Calculated properties

Formula & Symmetry & System & Method & Binding energy of one added H atom [eV] & Volume that one added H atom takes up [Å³] & Change of the cell's net moment with one H atom added [μB] \\
\hline
orthorhombic LuAlO$_{3}$ & Pnma & $\mathrm{H_{i}}$ & r²SCAN & -3.53 & 3.0 & 1 \\
tetragonal Mo$_{5}$Si$_{3}$ & I4/mcm & $\mathrm{H_{i}}$ & r²SCAN & -0.75 & 3.0 & 0.00 \\
MoGeSi & P4/nmm & interstitial H & r²SCAN & -0.82 & 3.1 & 0.00 \\
cubic Ca$_{6}$Mg$_{23}$ & Fm$\bar{3}$m & $\mathrm{H_{i}}$ & r²SCAN & 0.57 & -10.0 & 0.00 \\